Calculated properties

HSE06 run on Ta2WMo8 (C2/m), (001) surface, 20.5 Å film (remark: doubtful: it includes the strain energy of another functional's geometry) finished: surface energy = 3.67 J/m²